Computed values

Within r²SCAN, Na3MnCr2Se6 in C2/m is found to have a nearest-neighbour bond length d(Cr–Se) of 2.56 Å, a nearest-neighbour bond length d(Mn–Se) of 2.57 Å and a nearest-neighbour bond length d(Na–Se) of 2.90 Å.